Simulation summary

crystal; symmetry; case; functional; remark; result
Lu₂Ba₃O₆; I4/mmm; -; DFT (r2SCAN); -; "ρ_calc 7.20 g/cm^3; E_hull (compound itself excluded from the hull) 16 meV/atom; E_coh 6.16 eV/atom"
SrCu2GeSe4; Ama2; (011) surface; DFT (r2SCAN); may be polar; surface energy per unit area 0.47 J m-2
K₂SiAs₂; Ibam; temperature: 50; DFT (r2SCAN); -; κ_ph ∥ c (50 K, BTE, r2SCAN) 19.18 W m⁻¹ K⁻¹
CdY₂N; Cmcm; -; DFT (r2SCAN); -; volume per atom 20.2 Å³/atom
(201)-oriented Mo₇Zr surface; P4/mmm; -; DFT (r2SCAN); -; vacuum work function 3.90 eV
magnesium germanium nitride; I-42d; -; r²SCAN+rVV10; -; formation energy per atom -0.76 eV/atom
(111)-oriented AlK₂HF₄ surface; P4/mmm; -; DFT (r2SCAN); -; surface energy per unit area 0.33 J m-2
Sn₂Rb₂O₃; R-3m; -; hybrid DFT (HSE06); -; "calculated smallest valence-to-conduction band separation at the same k-point 1.65 eV; calculated E_g (with SOC) 1.55 eV"
CaSb₃O₇; Pnma; -; DFT (r2SCAN); -; volume per atom 14.7 Å³/atom
AuBaSb; P6₃/mmc; -; r²SCAN, with independent particles; -; "film extinction coefficient at 365 nm 1.78; 365 nm refractive index (RI) of the film 2.55"
WTa; Cmmm; -; r²SCAN+rVV10, from the optical spectrum; -; Drude plasma frequency 7.83 eV
Ag₂KSbS₄; I-42m; -; r²SCAN+rVV10; -; formation energy per atom -0.48 eV/atom
AlZn₂AgS₄; I-4; -; DFT (r2SCAN); -; volume per atom 20.4 Å³/atom
(11-20)-oriented MgZn2-type Zn₂Ti surface; -; -; DFT (r2SCAN); -; vacuum work function 4.51 eV
AlInZnS₄; I-4; -; hybrid DFT (HSE06); -; "HSE06 maximum zone-center phonon frequency without the non-analytical term correction 449 cm^-1; Raman scattering efficiency of the strongest peak above 50 cm⁻¹ (HSE06) 695.2 10⁻⁹ per cm and steradian; total Raman scattering efficiency above 50 cm⁻¹ (HSE06, LO modes excluded) 1432.2 10⁻⁹ per cm and steradian; area of the dominant Raman line normalised to that of the whole spectrum, from the HSE06 hybrid functional 49 %; frequency of the highest-intensity Raman-active mode at the HSE06 level 213 cm^-1"
Cu₃BaSe₃; Pm-3n; -; DFT (r2SCAN); -; volume per atom 22.2 Å³/atom
Pr₂C₂Te; C2/c; -; DFT (r2SCAN); -; "phonon MFP at 50% of cumulative κ_L at room temperature from the Boltzmann transport equation with r2SCAN 11.9 nm; four-phonon contribution to the total scattering rate of heat-carrying phonons at room temperature (BTE, r2SCAN) 13.0 %"
CsLiZnTe2; I-4m2; -; r²SCAN+rVV10; -; "aa component of the lattice thermal conductivity tensor at room temperature (BTE with r2SCAN force constants) 2.12 W m⁻¹ K⁻¹; κ_lat,b (300 K, BTE, r2SCAN) 2.12 W m⁻¹ K⁻¹; κ_ph ∥ c (300 K, BTE, r2SCAN) 1.25 W m⁻¹ K⁻¹; phonon MFP at 50% of cumulative κ_L at room temperature from the Boltzmann transport equation with r2SCAN 15.3 nm; mean κ_lat at room temperature with no phonon–isotope scattering (r2SCAN phonon BTE) 1.86 W m⁻¹ K⁻¹; four-phonon contribution to the total scattering rate of heat-carrying phonons at room temperature (BTE, r2SCAN) 17.0 %"
AlHf₃C₄; Pm-3m; -; DFT (r2SCAN); -; "ratio of the two largest principal plasma energies (smaller/larger) 1; flat-surface absorptance averaged over the solar spectrum 46 %; luminous transmittance in daylight (10 nm film) 41 %; −ε_1/ε_2 at 532 nm 0.00; R at 532 nm 39 %; reflectance difference between polarizations at 532 nm 0 points"
(0001)-oriented PtYAs surface; P6₃/mmc; -; r²SCAN+rVV10; -; vacuum work function 2.38 eV
Ba4SI3; P2/c; -; r²SCAN+rVV10; -; total magnetic moment per atom 0.00 μ_B/atom
ScY₂Te₄; C2/m; -; DFT (r2SCAN); -; "ρ_calc 5.39 g/cm^3; E_hull (compound itself excluded from the hull) 22 meV/atom; DOS at the Fermi level 0.24 per eV per atom"
Lu2WO6; P42/mnm; -; DFT (r2SCAN); -; total magnetic moment per atom 0.00 μ_B/atom
(210)-oriented CsCl-type AlSc surface; -; -; DFT (r2SCAN); -; surface energy per unit area 1.56 J m-2
lithium metagermanate; Cmc2₁; -; G₀W₀@r²SCAN (with r²SCAN's spin-orbit coupling added); -; smallest vertical gap minus band gap by single-shot GW including spin-orbit effects 0.03 eV
Sb₈Se₃; R-3m; -; r²SCAN+D4, with independent particles; -; "film extinction coefficient at 193 nm 1.63; 193 nm refractive index (RI) of the film 0.84"
kyawthuite (BiSbO4); C2/c; -; DFT (r2SCAN); -; "G 64 GPa; Young's modulus E 159 GPa"
Ag₂BaTe₂; Pnma; -; DFT (r2SCAN); -; formation energy per atom -0.93 eV/atom
(021)-oriented In₂Zn₅S₈ surface; P2; -; DFT (r2SCAN); -; surface energy per unit area 0.57 J m-2
HgMg₄S₅; R3m; -; r²SCAN+rVV10; -; "aa component of the lattice thermal conductivity tensor at room temperature (BTE with r2SCAN force constants) 8.05 W m⁻¹ K⁻¹; κ_lat,b (300 K, BTE, r2SCAN) 8.05 W m⁻¹ K⁻¹; κ_ph ∥ c (300 K, BTE, r2SCAN) 0.77 W m⁻¹ K⁻¹; phonon MFP at 50% of cumulative κ_L at room temperature from the Boltzmann transport equation with r2SCAN 17.1 nm; mean κ_lat at room temperature with no phonon–isotope scattering (r2SCAN phonon BTE) 5.81 W m⁻¹ K⁻¹; four-phonon contribution to the total scattering rate of heat-carrying phonons at room temperature (BTE, r2SCAN) 21.0 %"
NiAl3; Pnma; -; DFT (r2SCAN); -; volume per atom 14.3 Å³/atom
rock salt hafnium monocarbide; -; -; DFT (PBEsol); -; total magnetic moment per atom 0.00 μ_B/atom